DFT results

Q: What does r2SCAN give for P at the Σ11 (113)[11̄0] STGB in fcc Cu (substitutional at Cu site, 4.72 solute atoms/nm²)?
A: The smallest distance between an phosphorus atom and any copper atom is 2.37 Å, the P solute Bader net charge is -0.54 e and the grain boundary expansion relative to the clean boundary, measured along the boundary normal is 0.00 Å.